Calculated properties

* AlN, Cl_N center, charge -1, spin 1/2, about Cs symmetry, nucleus: Al with 4 N at 1.83 to 1.90 Å, 5.22 Å from the atom with the most spin, mean of 4 alike: HSE06 (remark: the isotropic part lacks core polarization) isotropic ²⁷Al hyperfine coupling a 18.4 MHz, axial ²⁷Al hyperfine coupling b (A∥ = a + 2b) 0.92 MHz
* corundum (Al2O3), As_O center, charge 0, spin 1/2, about C2 symmetry, nucleus: Al with 5 O at 1.76 to 2.17 Å and 1 As at 2.15 Å, 2.15 Å from the atom with the most spin, mean of 2 alike: HSE06 (remark: the isotropic part lacks core polarization) isotropic ²⁷Al hyperfine coupling a -24.7 MHz, axial ²⁷Al hyperfine coupling b (A∥ = a + 2b) 1.03 MHz